Simulation summary

| Compound | Symmetry | Functional | Remark | Highest phonon wavenumber at q = 0 (without LO–TO splitting) [cm⁻¹] |
|---|---|---|---|---|
| Nb2Ni | I4/mcm | PBEsol | without LO-TO splitting | 318 |